NaKC2N2 (space group Pmc21, #26) | PBEsol (remark: doubtful: the cell and its end members may not have kept one structure) | mixing energy relative to KCN and NaCN in the Pnma structure 5.318 meV atom⁻¹